DFT results

r2SCAN+rVV10 run on AgIn2Te4 in R-3m, spin polarisation off finished: formation energy = -0.3 eV per atom
r2SCAN+rVV10 run on Cs3(O2)2 in Fdd2 finished: formation energy = -1.1 eV per atom
r²SCAN run on VBe4 (103) surface in I4/mmm finished: specific surface energy = 2.3 J/m^2
GGA-PBEsol run on Zr6Ni2N in C2/m finished: shear modulus of elasticity = 54 GPa, E = 142 GPa
r²SCAN run on Ca32Ti7MoN32 (011) surface in P1 (remark: may be polar) finished: specific surface energy = 1.0 J/m^2
r²SCAN run on Y2HfN3 in Immm, carbon in an interstitial position finished: binding energy Eb of one inserted C atom = -2.48 eV, lattice volume expansion due to a single carbon interstitial = 13.0 Å^3, total magnetic moment of the cell with one extra C atom relative to the pristine cell = 0.00 Bohr magnetons
r2SCAN+rVV10 run on KLaSi(CN2)4 in P21212 finished: self-trapped hole (STH) level above Ev = 1.27 eV, self-trapping energy EST of a hole = 0.46 eV
r2SCAN+rVV10 run on cristobalite-like germanium diselenide in I-42d finished: shear modulus of elasticity = 14 GPa, E = 35 GPa; vs lab value: GeSe2 (amorphous): shear modulus 11 GPa, Young's modulus 27.5 GPa
r2SCAN+U run on Ra7Ca2Mn3V2O20 in R-3m finished: crystallographic density Dx = 7.02 g/cm³, decomposition energy (negative if stable) = -21 meV per atom
RPBE run on Zr3NbO (100) surface in Pm-3m finished: H adsorption energy (RPBE) = -0.742 eV
r²SCAN run on TbAgPb in P63mc (remark: 4f moments left out) finished: magnetic moment = 0.0 μ_B/atom
r²SCAN run on Sc15C19 in P4/mnc finished: volume = 12 Å³ per atom
revTPSS run on Mn3Al4 in I4/mmm finished: crystallographic density Dx = 5.19 g/cm³, DOS(EF) = 0.59 per eV per atom
r2SCAN+rVV10 run on Zr2Al3 in Fdd2, (311) surface finished: specific surface energy = 2.2 J/m^2
r²SCAN run on Hf4AlC2N in P63/mmc finished: formation energy = -1.2 eV per atom
the study of adsorption in HSE06+D4 (starting from r2SCAN's structures) run on beta-silicon carbide (110) surface finished: HSE06+D4 adsorption energy of sulfur = -1.72 eV
GLLB-SC run on Zn5Al2S8 in I-4m2 finished: theoretical minimum direct gap minus fundamental gap from GLLB-SC = 0.00 eV
r²SCAN run on magnesium germanium phosphide in I-42d finished: theoretical smallest valence-to-conduction band separation at the same k-point = 1.74 eV, theoretical band gap including spin-orbit coupling = 1.73 eV; vs lab value: MgGeP2 (sphalerite, F-43m): band gap 2.0 eV
r2SCAN+rVV10 run on alpha-NaAlO2 in R-3m, (0001) surface finished: E_vac − E_VBM = 1.7 eV
GW (G0W0 from r2SCAN) run on bismite (bismuth oxide), start: r²SCAN finished: theoretical band gap Eg = 3.5 eV; vs lab value: band gap 2.8 eV (α, monoclinic)
r²SCAN run on Nb3C in Pmmn finished: volume = 15 Å³ per atom
r2SCAN+rVV10 run on CNSF5 in Pnma finished: crystallographic density Dx = 2.40 g/cm³, decomposition energy (negative if stable) = 445 meV per atom, cohesive energy = 3.62 eV per atom
HSE06 run on Sr2LaGaO5 in Fmmm finished: theoretical smallest valence-to-conduction band separation at the same k-point = 5.06 eV, theoretical band gap including spin-orbit coupling = 4.98 eV
r2SCAN+U run on Co15Sn(CO3)16 in R-3 finished: theoretical band gap including spin-orbit coupling = 2.23 eV